compound & space group & method & result \\
\hline
glaserite-type V$_2$LuK$_3$O$_8$ & - & r²SCAN+rVV10 & crystallographic density D$_x$ 3.97 g/cm^3; ΔE vs. competing phases -36 meV per atom; E$_{coh}$ per atom 5.69 eV per atom \\
Ba3Co3O8 & P-3m1 & r²SCAN+U & crystallographic density D$_x$ 5.71 g/cm^3 \\